First-principles data

With DFT (r2SCAN), we obtain for the complex formed by a P atom occupying a N lattice site and a Ca atom occupying a Ga lattice site in α-GaN (charge +1, C1 symmetry, atom: the defect's P, with 1 N, 3 Ga and 1 Ca as neighbours) a largest principal self-force constant with all other atoms frozen of 28.6 eV/Å², an on-site force constant along the intermediate principal axis (all other atoms fixed) of 20.0 eV/Å² and a self-force constant along the softest principal axis with the rest of the lattice frozen of 17.5 eV/Å².
With PBEsol on HSE06 geometries, we obtain for the Ga vacancy in indium gallium zinc oxide (InGaZnO4) (P2/m, no. 10) (Ga and Zn ordered in rows, charge 0, spin 1/2, about C1 symmetry, nucleus: In with 6 O at 2.12 to 2.34 Å, 2.34 Å from the atom with the most spin) (remark: the state is in doubt; the isotropic part lacks core polarization) a ¹¹⁵In isotropic hyperfine constant of -15.3 MHz and a b(¹¹⁵In) (A∥ = a + 2b) of 9.74 MHz.